First-principles data

We ran r²SCAN on a Zn atom (bonded to 5 O; to 6 O without the defect; 3.01 Å from the defect) at an O vacancy holding two H (charge 0; as two H on metals; the missing O was bonded to 2 Ga and 2 Zn; nearest metals Ga at 2.2 Å, Ga at 2.4 Å, Zn at 2.5 Å, Zn at 2.6 Å and Ga at 3.6 Å) in amorphous Ga-Zn-O with Ga:Zn = 2:1 (remark: not checked against measurements; a learned potential made the glass; with the core hole its sign may differ) and found that its Zn 1s BE shift (initial state only) vs. mean Zn BE of the defect-free film is 0.14 eV and its defect-induced initial-state shift in the Zn 1s binding energy of the same atom is 0.11 eV.
We ran r²SCAN+rVV10 on the reaction Si-O + NH3 → Si-NH2 + H-O of one molecule with one Si-O bond in TiSi2O6 glass (at a representative 1.6 Å Si–O bond, with the attacked Si coordinated by 4 O, and the leaving O by 1 Si and 2 Ti at 100° and 151° to that bond) (remark: a learned potential made the glass; other bonds change too; the attacked bond doesn't fully break; includes a lasting rearrangement of the glass) and found that its ΔZPE‡ relative to the separated gas molecule and glass host is 0.00 eV and its ΔZPE of reaction (vs. free molecule + bare glass) is 0.14 eV.
We ran r²SCAN+rVV10 on the reaction CoCl2* → Co vacancy + CoCl2(g) at a top Co atom (originally bonded to 5 F) on CoF2(110) (lateral cell area of 1.25 nm²) (remark: not checked against measurements; a structure isn't fully relaxed) and found that its E_des of the etch product is 4.20 eV.
When the O atom (of those within 4 Å) whose 1s level changes most at an O vacancy holding one H (charge +1) in amorphous In-Ga-O with In:Ga = 3:1 is calculated with HSE06 ΔSCF on r²SCAN geometries (remark: not checked against measurements; a learned potential made the glass; without the cell's charged background, about 0.2 eV higher per unit of positive charge; some sites aren't minima in HSE06; some sites include a lasting rearrangement of the glass), the mean O 1s core-level binding-energy shift over 24 sites (relative to the O mean in the defect-free film) is 0.20 eV, the O 1s core-level binding energy shift relative to the O average in the defect-free film (minimum over 24 sites) is -0.53 eV, the O 1s chemical shift with respect to the average O 1s binding energy in the defect-free film, highest of 24 sites is 0.84 eV, the average O 1s binding energy of the 4 sites bonded to 2 In and 1 Ga minus the average for O in the defect-free film is 0.11 eV, the O 1s ⟨ΔE_b⟩ over the 4 sites with bonds to 3 In (zero at the mean O binding energy of the film without defects) is -0.02 eV and the average O 1s binding energy of the 5 sites bonded to 3 In and 1 Ga minus the average for O in the defect-free film is 0.33 eV.